Calculated properties

O6 Sb2 Sn1 Sr1 [#146] (uniaxially strained by +4.5% along [0001], zero transverse strain) was studied in DFT-PBEsol, where its static dielectric constant equals 8.3.

CsYIn2Br6 [R3] was studied in DFT-PBEsol, where its static dielectric constant equals 11.1.

Cd3Mg2S3Se2 [R3m] was studied in DFT-PBEsol, where its static dielectric constant equals 8.7.

LiBS2 [I-42d] was studied in DFT-r2SCAN, where its static dielectric constant equals 7.5.

Within DFT-PBEsol, Ba1 O6 Pt1 Se1 [#149] is found to have a static dielectric constant of 10.6.

BeCu2SiS4 [I-42m] (+3% biaxial strain in the (100) plane, other dimensions held) was studied in DFT-PBEsol (remark: doubtful), where its static dielectric constant equals 9.8.

Al1 Ga2 P2 Sb1 [#8] (under biaxial strain of -1% in the (100) plane) was studied in DFT-PBEsol (remark: doubtful), where its static dielectric constant equals 13.6.

Within DFT-PBEsol, 2H-SiC (uniaxially strained by -3% along [0001]) is found to have a static dielectric constant of 10.6. Measurements on unstrained SiC (α, 6H, P63mc) find a static permittivity of 10.2.